Computed values

r2SCAN meta-GGA run on DyMgCu4 (space group F-43m) finished: volume = 15.2 Å³ per atom
DFT (PBEsol) run on Co1 Cu12 (space group Im3̄) finished: volume = 11.6 Å³ per atom
r2SCAN+rVV10 run on K3Ba2La3Pt4Zn4C12 (space group P3m1) finished: volume = 20.5 Å³ per atom
r2SCAN+rVV10 run on Ca2 Te3 Tl2 (space group R3̄m) finished: volume = 33.5 Å³ per atom
r2SCAN meta-GGA run on Ir8 Na1 O48 Sr15 Ta8 (space group I4̄) finished: volume = 12.6 Å³ per atom
HSE06 hybrid DFT run on GdYFe2O6 (space group Pmc21) finished: volume = 11.3 Å³ per atom
r2SCAN meta-GGA run on Au2 In3 Sn1 (space group Pn3̄m) finished: volume = 24.0 Å³ per atom
r2SCANh run on Ca7 O48 Po1 Ta16 (space group I4̄2m) finished: volume = 13.0 Å³ per atom
r2SCAN+rVV10 run on Cd4 S1 Se1 Te2 (space group I4̄2m) finished: volume = 30.4 Å³ per atom
r2SCAN meta-GGA run on Ba2 Gd7 Sb5 Te4 (space group I4/mmm) finished: volume = 33.2 Å³ per atom
BEEF-vdW run on Pt4HgSn7 (space group P-43m) finished: volume = 23.9 Å³ per atom
r2SCAN meta-GGA run on Ir1 Re1 Ru2 (space group Cmcm) finished: volume = 13.9 Å³ per atom